Simulation summary

Within RPBE-D3//r2SCAN+rVV10, Si2Cl6 adsorbate on a bare β-Si3N4(0001) slab (coverage 0.67 per nm², reacted: split into Si2Cl4 (on N and Si) and 2 × Cl (on Si), 3 Si-Cl bonds opened and 1 Si-Cl bond formed) (remark: not checked against measurements; the surface is metastable, as it has a lower form; other products may be lower) is found to have a reactive adsorption energy E_ads vs. gas-phase adsorbate (more negative = stronger binding) of -6.24 eV. Within transition-state theory on RPBE//r2SCAN+rVV10, the reaction O-H* + AlMe2Cl → O-AlMeCl* + CH4 (first ligand exchange) on a-HfO2 (6.7 OH/nm²) (1.19 nm² cell) (remark: r2SCAN+rVV10 missed its lab check on barriers; one patch of a glass that a learned potential made; other bonds change too) is found to have a log10 of the rate constant (s⁻¹) for reaction from the adsorbed state at 100 °C of 3.2, a log10 of the rate constant (s⁻¹) for reaction from the adsorbed state at 200 °C of 5.2, a log10 of the rate constant (s⁻¹) for reaction from the adsorbed state at 300 °C of 6.5 and a log10 of the rate constant (s⁻¹) for reaction from the adsorbed state at 400 °C of 7.4. V(P)-N(P) in zinc-blende InP [#216] (charge 0, spin 1/2, about C1 symmetry, nucleus: P with 4 In at 2.54 to 2.63 Å, 6.3 Å from the atom with the most spin) was studied in r2SCAN on HSE06 geometries (remark: this charge is never the stable one; the isotropic part lacks core polarization), where its isotropic ³¹P hyperfine coupling constant equals 62.6 MHz and its ³¹P dipolar HFC A_dip (A∥ = A_iso + 2A_dip) equals 2.51 MHz. the aqueous cleavage of the Si-Sb bond of Si(OH)3-SbH2 (a cluster model of antimony-doped silicon) by F⁻ (3 further explicit waters, etchant at 1 mol/L, associative path) was studied in PBE0-D3(BJ)/SMD//B3LYP-D4 (remark: this method missed its lab check), where its ΔG‡(25 °C, largest rise from reactants or any earlier minimum) equals 44.5 kJ/mol and its log10 of the per-bond transition state theory rate in s⁻¹ at 25 °C in 1 M etchant equals 5.0. Within B2GP-PLYP-D3(BJ)//ωB97X-D3(BJ), the gas-phase dissociative electron attachment e⁻ + TeCl(NEt2) → Te(NEt2) + Cl⁻ (remark: not checked against measurements) is found to have an Eth (thermochemical, 0 K) of -0.85 eV. the reaction CH3NH* → CH3* + NH* on Al/Ru-terminated RuAl(110) was studied in harmonic transition-state theory on optB88-vdW//rev-vdW-DF2 (remark: the same calculation in rev-vdW-DF2 missed its lab check on barriers), where its decadic logarithm of the forward rate coefficient in s⁻¹ at 200 °C equals 0.0, its decadic logarithm of the forward rate coefficient in s⁻¹ at 300 °C equals 2.3, its decadic logarithm of the forward rate coefficient in s⁻¹ at 400 °C equals 4.0 and its log10 of the reverse rate constant in s⁻¹ at 300 °C, per site at unit coverages equals -3.3. Within PBEsol ΔSCF on r2SCAN+rVV10 geometries, a Hf atom (bonded to 3 N and 5 C) of intact adsorbed HfCp(NMe2)3 on bare GaAs (110) substrate (coverage 0.74 per nm²) (remark: not checked against measurements; less sure for a transition metal in a compound) is found to have a ΔBE(Hf 4f7/2) relative to Hf bonded to 3 N and 5 C in HfCp(NMe2)3(g) of 0.59 eV. cubic SrTiO3 (Pm-3m) with Mo on 12.5% of the Ti sites (2.1×10²¹ cm⁻³) (periodic array of neutral dopants, at the undoped r2SCAN lattice, no spin-orbit coupling) was studied in r2SCAN meta-GGA (remark: not checked against measurements; its carriers are neither clearly free nor bound), where its calculated mean energy of the in-gap dopant band (majority spin, VBM = 0) equals 2.19 eV, its calculated energy of the in-gap impurity band bottom in the majority-spin channel with respect to the valence band edge equals 1.65 eV, its calculated energy above Ev of the top of the majority-spin impurity band in the band gap equals 2.47 eV, its electron filling of the in-gap majority-spin dopant band equals 67 %, its fraction of the majority-spin in-gap impurity band localized on Mo equals 58 % and its projection of the spin-up (majority) in-gap impurity band onto the atoms adjacent to Mo equals 15 %. A self-supporting film (orientation (10-11), thickness 1.13 nm) of TaSi2 [#180] (29 atomic layers, both faces Si-terminated and cut 0.67 Å above the next Si layer, 300 K, current along [11-2-3]) was studied in PBEsol on rescaled r2SCAN geometries (remark: not checked against measurements), where its ballistic electrical conductance per unit width with a rigid -0.2 eV shift of the Fermi level equals 3.91 G₀/nm, its ballistic electrical conductance per unit width with a rigid -0.1 eV shift of the Fermi level equals 3.94 G₀/nm, its ballistic electrical conductance per unit width with a rigid +0.1 eV shift of the Fermi level equals 3.07 G₀/nm and its ballistic electrical conductance per unit width with a rigid +0.2 eV shift of the Fermi level equals 2.65 G₀/nm. Within rev-vdW-DF2, the band of the bend of SH bonded to Si and Zn (the lower in wavenumber of 2 such; one mode per cell) at the reacting site after the step S-H* + SiMe3(NMe2) → S-SiMe3* + HNMe2 on one-third dissociated H2S monolayer on zinc-blende ZnS(110) (one molecule per surface Zn, fragments SH and H) (1.2 nm² cell) (remark: the product may have lower forms) is found to have a harmonic vibrational wavenumber ν̃ of 456 1/cm. the decomposition of surface-bound CH3C(O)2CHC(CH)O to surface-bound CH3C(O)2CHC(C)O and hydrogen adatom on Rh(100) was studied in r2SCAN+rVV10//rev-vdW-DF2 (remark: the same calculation in rev-vdW-DF2 missed its lab check), where its activation barrier relative to the adsorbed reactant equals 0.65 eV. N on Si's site near the interface of HfO2 on Si(001) (1.8 Å into the Si from interface 1, the upper (001) face of Si against HfO2) was studied in TASK (remark: one site in one model; shallow levels aren't counted; includes a wider rearrangement of the stack), where its equilibrium charge state for any Fermi level position in the Si gap equals -1 e. Within harmonic transition-state theory on rev-vdW-DF2, the surface step Ni(CO)(ads) → Ni(ads) + CO(ads) on Ni2Al3(10-11) with Al termination (remark: this method missed its lab check on barriers) is found to have a decadic logarithm of the forward rate coefficient in s⁻¹ at 200 °C of 2.9, a decadic logarithm of the forward rate coefficient in s⁻¹ at 300 °C of 4.6, a decadic logarithm of the forward rate coefficient in s⁻¹ at 400 °C of 5.8 and a log10 of the reverse rate constant in s⁻¹ at 300 °C, per site at unit coverages of 9.9. Within r2SCAN with half a core hole, an O atom (of a hydroxyl; neighbours Ga at 1.88 Å (which has 4 O), Zn at 1.94 Å (4 O); H at 0.981 Å; 0.98 Å from the defect) at interstitial H (charge +1; as a hydroxyl; nearest metals Zn at 2.3 Å, Zn at 2.3 Å, Ga at 2.4 Å, Zn at 2.5 Å and Ga at 3.0 Å) in a-GaZnO (Ga:Zn = 1:1) (remark: such values missed their lab check; a learned potential made the glass) is found to have a ΔE_onset (O K-edge XAS, relative to the same atom without the defect) of 2.05 eV and an O K-edge XAS centroid shift vs. the same atom in the defect-free structure of 1.65 eV. Within r2SCAN+rVV10, the band of the symmetric Mo-B stretch of B bonded to four Mo (one mode per cell) at the reacting site after the step BH3 → BH2* + H* on bare Mo(110) (1.1 nm² cell) (remark: not checked against measurements; the product may have lower forms) is found to have an infrared band strength per cell for out-of-plane polarisation of 0.8 km/mol. hexagonal ZnO (P63mc) in which V substitutes for 1.39% of the Zn (dopant concentration 5.9×10²⁰ cm⁻³) (periodic array of neutral dopants, at the undoped r2SCAN lattice, no spin-orbit coupling) was studied in r2SCAN meta-GGA (remark: the same calculation in HSE06 missed its lab check), where its calculated change in Eg on adding as many electrons to the undoped host in jellium equals -0.012 eV, its upward shift of the absorption onset energy (pristine host, same electron density, uniform neutralising background) equals 0.947 eV, its m*e,opt of the undoped host at matched carrier density with jellium compensation equals 0.395 m0 and its unscreened plasma energy ħω_p of the undoped host at the same electron density in jellium equals 1.43 eV. Within r2SCAN+rVV10, the reaction 1/2 N2(g) → N(surface) on CoSi2(111) with Si–Co–Si trilayer termination and 8.2 N atoms nm⁻² adsorbed on the initially clean surface (1.10 nm² cell) (remark: not checked against measurements; a rebuilt layer, which a real surface needn't reach) is found to have an average ΔE of reaction over the coverage range from zero to the present coverage of -1.14 eV and a mean reaction energy between 3.6 nm⁻² and this coverage of -1.65 eV. Within r2SCAN+rVV10, a free-standing (101) film of 6 cation layers cut from tetragonal (P42/nmc) Hf0.5Zr0.5O2 (indexed on a 3.6 × 3.6 × 5.2 Å cell, Hf and Zr in alternate planes, 1×2 cell, bare, doped with 1 Si for Hf per 90 Å² cell, dopants in the outermost cation layer at the face with the lower vacuum level before doping) (remark: not checked against measurements) is found to have a mean doping-induced bond-vector change in cation layer 1 from the face with the higher pre-doping vacuum level of 0.02 Å, a mean doping-induced bond-vector change in cation layer 2 from the face with the higher pre-doping vacuum level of 0.02 Å, a mean doping-induced bond-vector change in cation layer 3 from the face with the higher pre-doping vacuum level of 0.03 Å, a mean doping-induced bond-vector change in cation layer 4 from the face with the higher pre-doping vacuum level of 0.07 Å, a mean doping-induced bond-vector change in cation layer 5 from the face with the higher pre-doping vacuum level of 0.15 Å and a mean doping-induced bond-vector change in cation layer 6 from the face with the higher pre-doping vacuum level of 0.31 Å. A Zr atom (in C9H24N3O3Zr; bonded to 3 N, and to 2 O of the surface) of the adsorbed product of the step O-Zr(NEtMe)3* + O3 → O-Zr(NEtMe)2(NMeCHMe-OOOH)* (earlier: Zr(NEtMe)4 binds at O-H and loses NEtMe as HNEtMe) on α-cristobalite SiO2(101) with 4.9 single silanols per nm² (coverage 0.61 per nm²) was studied in r2SCAN on r2SCAN+rVV10 geometries (remark: the product may have lower forms), where its initial-state Bader charge of Zr (no core hole) equals 2.45 e, its QTAIM charge of Zr in the presence of the core hole, including the hole's charge equals 2.39 e and its extra electrons in the adsorbate's Bader volumes with the core hole relative to the ground state (overestimate of charge transfer) equals 0.20. Within r2SCAN+rVV10//rev-vdW-DF2, the surface reaction CHC(O)CCHO(ads) + O(ads) → CC(O)CCHO(ads) + OH(ads) on Ir(100) (remark: not checked against measurements) is found to have a ΔrE for separately adsorbed species of 0.20 eV. Within LAK on r2SCAN geometries, an O atom (bonded to 1 In and 3 Zn; 3.16 Å from the defect) at an O vacancy (charge +2; the missing O was bonded to 1 In and 3 Zn; nearest metals Zn at 2.5 Å, In at 2.8 Å, Zn at 2.9 Å, Zn at 3.0 Å and Zn at 3.1 Å) in amorphous In-Zn oxide (In:Zn = 1:2) (remark: such values missed their lab check; a learned potential made the glass) is found to have an electric quadrupole coupling constant C_Q of the O-17 nucleus of 1.88 MHz. Within r2SCAN on RPBE geometries, Ni solute substituting for Fe at the edge dislocation with Burgers vector 1/2⟨111⟩ in Fe [#229] (Burgers vector 1/2⟨111⟩, line along ⟨112⟩, glide plane (110), one defect per 7.0 Å of line) (remark: this method missed its lab check; relaxed with another moment than this method's; functionals differ widely in iron) is found to have a defect–dislocation binding energy, positive for attraction of 0.09 eV. Within HSE06 on r2SCAN+rVV10 geometries, (Na, Al)-codoped w-ZnO with Na on 8.33% and Al on 8.33% of cation sites (stress-free, one quasi-random Zn40Na4Al4O48 cell) (remark: this method missed its lab check) is found to have a calculated energy gap (counting any defect levels) of 2.47 eV. A Zn atom (bonded to 4 O; 3.74 Å from the defect) at an O vacancy holding two H (charge 0; as two H on metals; the missing O was bonded to 2 Ga and 2 Zn; nearest metals Zn at 1.7 Å, Ga at 2.0 Å, Ga at 2.2 Å, Zn at 2.4 Å and Zn at 3.5 Å) in a-GaZnO (Ga:Zn = 2:1) was studied in HSE06 on r2SCAN geometries (remark: such values missed their lab check; a learned potential made the glass; the sign means little, as η is near 1), where its ⁶⁷Zn quadrupole coupling constant (C_Q) equals 17.4 MHz.